Computed values

| crystal | functional | remark | E_th (thermochemical, 0 K) [eV] |
|---|---|---|---|
| I-loss channel forming SiO⁻ in DEA to gaseous SiOI | r²SCAN-D4//ωB97X-D3(BJ) | not checked against measurements | 0.63 |